When Kr (space group Im-3m, #229) is calculated with r2SCAN+D3(BJ)-ATM+SOC, the E − E_hcp is 5.98 meV atom⁻¹.